Calculated properties

- Ti2Au3 (Cmcm, #63): GGA-PBEsol net magnetic moment μ 0.27 μB per atom